Simulation summary

Within r2SCAN meta-GGA, In at a substitutional site in face-centered cubic Pd (1 in 27) is found to have a density of states within about 0.4 eV of the Fermi level of 1.506 states/eV per atom.
Ta substituting for Ti in 1T-TiS2 (P-3m1) (1 in 9) was studied in rev-vdW-DF2 (remark: doubtful), where its density of states within about 0.4 eV of the Fermi level equals 0.262 states/eV per atom.
A neutral C interstitial in Al2Cu (P-3m1) (27-atom cell) was studied in PBE+D3(BJ), where its density of states within about 0.4 eV of the Fermi level equals 0.286 states/eV per atom.
Within r2SCAN+rVV10, a neutral S monovacancy (site 2 of 2) in trigonal ordered PtSSe₀.₅Te₀.₅ (P3m1) (24-atom cell) is found to have a density of states within about 0.4 eV of the Fermi level of 0.284 states/eV per atom.